Simulation summary

## non-crystalline HfO₂ (OH coverage 6.7 nm⁻²) carrying the Mo(cht)(CO)₂* fragment of Mo(cht)(CO)₃ → Mo(cht)(CO)₂* + CO, reaction Mo(cht)(CO)2* + H2 → Mo(cht)(CO)2(H2) (which leaves the surface), in-plane cell area 1.19 nm², pressure of the gas 10 Pa
transition-state theory on optB88-vdW//r²SCAN+rVV10 results
remark: not checked against measurements; a higher saddle may lie on the way; one patch of a glass that a learned potential made; the precursor's own reaction is doubtful; the reference surface relaxed to a lower form; the surface rearranged as it relaxed
log10 of the net rate per site in s⁻¹, ignoring competing reactions (150 °C): -5.5
log10 of the net rate per site in s⁻¹, ignoring competing reactions (250 °C): -3.5
log10 of the net rate per site in s⁻¹, ignoring competing reactions (350 °C): -2.3
log10 of the net rate per site in s⁻¹, ignoring competing reactions (450 °C): -1.5

## pristine W(110), reaction MoCp2H2 → C10H11Mo* + H* (by C-H scission; MoCp2H2 = bis(cyclopentadienyl)dihydridomolybdenum) at a full inhibitor layer of acetylacetone (enol) (bound by Hacac → C5H7O2* + ½ H2; 2.7 per nm²), in-plane cell area 1.48 nm², pressure of the gas 10 Pa
transition-state theory on r²SCAN+rVV10 results
remark: not checked against measurements; assumes that the H is carried off; the inhibitors move aside, over an unknown barrier; with estimated vibrations
log10 of the net rate per site in s⁻¹, ignoring competing reactions (150 °C): -22.6
log10 of the net rate per site in s⁻¹, ignoring competing reactions (250 °C): -18.5
log10 of the net rate per site in s⁻¹, ignoring competing reactions (350 °C): -15.6

## pristine (100) surface of TiN, reaction Co(iPr-amd)2 → C16H33CoN4* + H* (by C-H scission, with the H going to the surface's N; Co(iPr-amd)2 = bis(N,N'-diisopropylacetamidinato)cobalt), in-plane cell area 1.78 nm², pressure of the gas 10 Pa
transition-state theory on rev-vdW-DF2//r²SCAN+rVV10 results
remark: this method missed its lab check on sticking probabilities; the adsorbed molecule has a nearly broken bond; the product can fall back, so it assumes a further step that takes 1 s
log10 of the net rate per site in s⁻¹, ignoring competing reactions (150 °C): -14.0
log10 of the net rate per site in s⁻¹, ignoring competing reactions (250 °C): -11.7
log10 of the net rate per site in s⁻¹, ignoring competing reactions (350 °C): -10.1
log10 of the net rate per site in s⁻¹, ignoring competing reactions (450 °C): -9.2

## germanium (100) surface, 2×1 dimer reconstruction, with one hydrogen atom on each dimer atom, reaction Ge-H* + SiCl4 → Ge-Cl* + SiHCl3, in-plane cell area 1.28 nm², pressure of the gas 10 Pa
transition-state theory on rev-vdW-DF2//r²SCAN+rVV10 results
remark: this method missed its lab check on sticking probabilities
log10 of the net rate per site in s⁻¹, ignoring competing reactions (150 °C): -12.8
log10 of the net rate per site in s⁻¹, ignoring competing reactions (250 °C): -10.2
log10 of the net rate per site in s⁻¹, ignoring competing reactions (350 °C): -8.5
log10 of the net rate per site in s⁻¹, ignoring competing reactions (450 °C): -7.2

## pristine Ru(0001), reaction C4H11OSi* → CH2* + C3H9OSi* at a full inhibitor layer of methoxytrimethylsilane (bound by SiMe3(OMe) → SiC4H11O* + ½ H2; 2.5 per nm²), lateral cell area: 1.57 nm²
transition-state theory on optB88-vdW//r²SCAN+rVV10 results
remark: r2SCAN+rVV10 missed its lab check on layers' densities and losses; an unconfirmed saddle; faster ways of decomposing weren't searched; some of the layer's molecules broke further as it was packed; the product can fall back, so it assumes a further step that takes 1 s; the products may lie far above their lowest places; with estimated vibrations
log10 of the net rate per site in s⁻¹, ignoring competing reactions (150 °C): 5.4
log10 of the net rate per site in s⁻¹, ignoring competing reactions (250 °C): 4.4
log10 of the net rate per site in s⁻¹, ignoring competing reactions (350 °C): 3.7
log10 of the net rate per site in s⁻¹, ignoring competing reactions (450 °C): 3.1

## 2×1 reconstruction of Si(100) with one OH and one H coadsorbed on each dimer and OH at the same end of every dimer in a row, reaction Si-H* + MoCl5 → Si-MoCl4* + HCl, in-plane cell area 1.18 nm², pressure of the gas 10 Pa
transition-state theory on optB88-vdW//r²SCAN+rVV10 results
remark: r2SCAN+rVV10 missed its lab check on sticking probabilities; a lower path may exist; a lower, reacted state exists; includes a surface proton's move; with estimated vibrations
log10 of the net rate per site in s⁻¹, ignoring competing reactions (150 °C): -3.2
log10 of the net rate per site in s⁻¹, ignoring competing reactions (250 °C): 0.2
log10 of the net rate per site in s⁻¹, ignoring competing reactions (350 °C): 1.1
log10 of the net rate per site in s⁻¹, ignoring competing reactions (450 °C): 0.9

## amorphous WO₃ with 4.1 OH/nm² (model of the native oxide on W), reaction O-H* + MoO2Cl2 → O-MoO2Cl* + HCl at a full inhibitor layer of 3-hexyne (bound by hexyne + H* → C6H11*; 2.7 per nm²), less one molecule per cell,, in-plane cell area 1.46 nm², pressure of the gas 10 Pa
transition-state theory on r²SCAN+rVV10 results
remark: not checked against measurements; one patch of a glass that a learned potential made; the top may be a constrained point on the way into the layer; with estimated vibrations
log10 of the net rate per site in s⁻¹, ignoring competing reactions (250 °C): 0.9
log10 of the net rate per site in s⁻¹, ignoring competing reactions (400 °C): 0.6
log10 of the net rate per site in s⁻¹, ignoring competing reactions (550 °C): 0.4

## OH-terminated hexagonal La₂O₃(0001) at a coverage of 10.0 OH nm⁻², reaction MoCl5 → MoCl4* + Cl* at a full inhibitor layer of aniline (bound by aniline + OH* → C6H6N* + H2O; 3.3 per nm²), in-plane cell area 1.20 nm², pressure of the gas 10 Pa
transition-state theory on optB88-vdW//r²SCAN+rVV10 results
remark: not checked against measurements; a higher saddle may lie on the way; a surface atom is drawn up, over an unknown barrier; an unconfirmed saddle; other bonds change too; the adsorbed precursor is ionized, so this holds only at about one per cell; the inhibitors move aside, over an unknown barrier; the product can fall back, so it assumes a further step that takes 1 s; the slab has a lower form; the surface has many forms, and lower ones may exist; with estimated vibrations
log10 of the net rate per site in s⁻¹, ignoring competing reactions (250 °C): -6.8
log10 of the net rate per site in s⁻¹, ignoring competing reactions (400 °C): -8.4
log10 of the net rate per site in s⁻¹, ignoring competing reactions (550 °C): -9.3

## pristine Mo(110), reaction MoO2Cl2 → MoO2Cl2* (between the inhibitors) at a full inhibitor layer of CF3C2H4SH (bound by CF3C2H4SH → C3H4SF3* + ½ H2; 5.9 per nm²), in-plane cell area 1.54 nm², pressure of the gas 10 Pa
transition-state theory on optB88-vdW//r²SCAN+rVV10 results
remark: not checked against measurements; from a constrained structure, not a true saddle; its electronic state is in doubt; other bonds change too; the inhibitors move aside, over an unknown barrier; the top may be a constrained point on the way into the layer; with estimated vibrations
log10 of the net rate per site in s⁻¹, ignoring competing reactions (250 °C): -30.1
log10 of the net rate per site in s⁻¹, ignoring competing reactions (400 °C): -23.5
log10 of the net rate per site in s⁻¹, ignoring competing reactions (550 °C): -19.3

## non-crystalline Al₂O₃ with 7.2 surface OH groups per square nanometer, reaction O-H* + MoO2Cl2 → O-MoO2Cl* + HCl at a full inhibitor layer of pinacolborane (bound by HBpin + H* → BC6H12O2* + H2; 2.7 per nm²), less one molecule per cell,, in-plane cell area 1.11 nm², pressure of the gas 10 Pa
transition-state theory on HSE06-D3(BJ)//r²SCAN+rVV10 results
remark: not checked against measurements; one patch of a glass that a learned potential made; other bonds change too; the slab has a lower form; with estimated vibrations
log10 of the net rate per site in s⁻¹, ignoring competing reactions (250 °C): 3.4
log10 of the net rate per site in s⁻¹, ignoring competing reactions (400 °C): 3.5
log10 of the net rate per site in s⁻¹, ignoring competing reactions (550 °C): 2.7

## bare NiAl(110), reaction [C4H9S]* + Hf(NMe2)4 → NMe2* + [C4H9S]Hf(NMe2)3 (Hf(NMe2)4 = tetrakis(dimethylamido)hafnium) at a full inhibitor layer of butanethiol (bound by BuSH → C4H9S* + ½ H2; 6.5 per nm²), less one molecule per cell,, 0.92 nm² cell, gas at 10 Pa
transition-state theory on rev-vdW-DF2//r²SCAN+rVV10 results
remark: not checked against measurements; a lower path may exist; a surface atom is drawn up, over an unknown barrier; an inhibitor lifts off the surface, over an unknown barrier; from a constrained structure, not a true saddle; the final products' energy is unknown; the reference layer relaxed to a lower form; with estimated vibrations
log10 of the net rate per site in s⁻¹, ignoring competing reactions (150 °C): -34.5
log10 of the net rate per site in s⁻¹, ignoring competing reactions (250 °C): -29.2
log10 of the net rate per site in s⁻¹, ignoring competing reactions (350 °C): -25.6

## SiO₂(101) (α-cristobalite, OCH₃ coverage 4.9 nm⁻²), reaction RuO4 → RuO4* (with its Ru=O added across a bond of the surface's Si, which opens), in-plane cell area 1.63 nm², pressure of the gas 10 Pa
transition-state theory on rev-vdW-DF2//r²SCAN+rVV10 results
remark: this method missed its lab check on sticking probabilities; the product can fall back, so it assumes a further step that takes 1 s; the product is barely a minimum; with estimated vibrations
log10 of the net rate per site in s⁻¹, ignoring competing reactions (150 °C): -34.2
log10 of the net rate per site in s⁻¹, ignoring competing reactions (250 °C): -30.3
log10 of the net rate per site in s⁻¹, ignoring competing reactions (350 °C): -27.6
log10 of the net rate per site in s⁻¹, ignoring competing reactions (450 °C): -25.6

## bare C54-TiSi₂(001) slab, reaction C5H13O2Si* + H2O → C5H14O3Si + H* at a full inhibitor layer of trimethoxy(propyl)silane (bound by Si(nPr)(OMe)3 → SiC5H13O2* + CH3O*; 1.3 per nm²), in-plane cell area 1.57 nm², pressure of the gas 10 Pa
transition-state theory on rev-vdW-DF2//r²SCAN+rVV10 results
remark: r2SCAN+rVV10 missed its lab check on layers' densities and losses; a higher saddle may lie on the way; other bonds change too; the slab has a lower form; with estimated vibrations
log10 of the net rate per site in s⁻¹, ignoring competing reactions (150 °C): 0.1
log10 of the net rate per site in s⁻¹, ignoring competing reactions (250 °C): 1.2
log10 of the net rate per site in s⁻¹, ignoring competing reactions (350 °C): 1.4
log10 of the net rate per site in s⁻¹, ignoring competing reactions (450 °C): 1.5

## wz-CoO(0001) with 5.7 bridging OH nm⁻², as a model of the native oxide on cobalt, reaction O-H* + Ru(EtCp)2 → O-Ru(EtCp)* + EtCpH (Ru(EtCp)2 = bis(ethylcyclopentadienyl)ruthenium) at a full inhibitor layer of (dimethylamino)trimethylsilane (bound by SiMe3(NMe2) + H* → SiC3H9* + C2H7N; 2.8 per nm²), in-plane cell area 1.40 nm², pressure of the gas 10 Pa
transition-state theory on optB88-vdW//r²SCAN+rVV10 results
remark: not checked against measurements; from a constrained structure, not a true saddle; the final products' energy is unknown; this method nearly closes the oxide's gap; with estimated vibrations
log10 of the net rate per site in s⁻¹, ignoring competing reactions (150 °C): -56.9
log10 of the net rate per site in s⁻¹, ignoring competing reactions (250 °C): -46.2
log10 of the net rate per site in s⁻¹, ignoring competing reactions (350 °C): -39.0

## pristine Cu(111), reaction C3H4F3S* → C3H4F3* + S* at a full inhibitor layer of CF3C2H4SH (bound by CF3C2H4SH → C3H4SF3* + ½ H2; 6.1 per nm²), lateral cell area: 1.48 nm²
transition-state theory on optB88-vdW//r²SCAN+rVV10 results
remark: r2SCAN+rVV10 missed its lab check on layers' densities and losses; a structure isn't fully relaxed; the product can fall back, so it assumes a further step that takes 1 s; the products may lie far above their lowest places; with estimated vibrations
log10 of the net rate per site in s⁻¹, ignoring competing reactions (150 °C): -13.7
log10 of the net rate per site in s⁻¹, ignoring competing reactions (250 °C): -11.1
log10 of the net rate per site in s⁻¹, ignoring competing reactions (350 °C): -9.4
log10 of the net rate per site in s⁻¹, ignoring competing reactions (450 °C): -8.2

## bare WC(0001) with an outermost W layer, reaction [C4H12NSi]* + Hf(NMe2)4 → NMe2* + [C4H12NSi]Hf(NMe2)3* (Hf(NMe2)4 = tetrakis(dimethylamido)hafnium) at a full inhibitor layer of (dimethylamino)trimethylsilane (bound by SiMe3(NMe2) → SiC4H12N* + CH3*; 1.1 per nm²), in-plane cell area 0.88 nm², pressure of the gas 10 Pa
transition-state theory on optB88-vdW//r²SCAN+rVV10 results
remark: not checked against measurements; from a constrained structure, not a true saddle; the final products' energy is unknown; with estimated vibrations
log10 of the net rate per site in s⁻¹, ignoring competing reactions (150 °C): -34.9
log10 of the net rate per site in s⁻¹, ignoring competing reactions (250 °C): -29.6
log10 of the net rate per site in s⁻¹, ignoring competing reactions (350 °C): -25.9

## Si0.5Ge0.5(100), with OH on each dimer's Si and H on its Ge, on alternate sides of the row, reaction O-H* + MoO2Cl2 → O-MoO2Cl* + HCl, 1.22 nm² cell, gas at 10 Pa
transition-state theory on optB88-vdW//r²SCAN+rVV10 results
remark: r2SCAN+rVV10 missed its lab check on sticking probabilities; a lower, reacted state exists; one random arrangement of the alloy
log10 of the net rate per site in s⁻¹, ignoring competing reactions (150 °C): 3.2
log10 of the net rate per site in s⁻¹, ignoring competing reactions (250 °C): 2.4
log10 of the net rate per site in s⁻¹, ignoring competing reactions (350 °C): 1.9
log10 of the net rate per site in s⁻¹, ignoring competing reactions (450 °C): 1.5

## a-Si₃N₄ with 4.3 F/nm² and 4.3 NH/nm², reaction N-H* + Ru(EtCp)2 → N-Ru(EtCp)* + EtCpH (Ru(EtCp)2 = bis(ethylcyclopentadienyl)ruthenium), in-plane cell area 1.16 nm², pressure of the gas 10 Pa
transition-state theory on HSE06-D3(BJ)//r²SCAN+rVV10 results
remark: r2SCAN+rVV10 missed its lab check on sticking probabilities; crowded by its periodic images; its edge-sharing tetrahedra may be unusually reactive; one patch of a glass that a learned potential made; the product can fall back, so it assumes a further step that takes 1 s; the slab has a lower form
log10 of the net rate per site in s⁻¹, ignoring competing reactions (150 °C): -22.4
log10 of the net rate per site in s⁻¹, ignoring competing reactions (250 °C): -17.3
log10 of the net rate per site in s⁻¹, ignoring competing reactions (350 °C): -14.1
log10 of the net rate per site in s⁻¹, ignoring competing reactions (450 °C): -12.1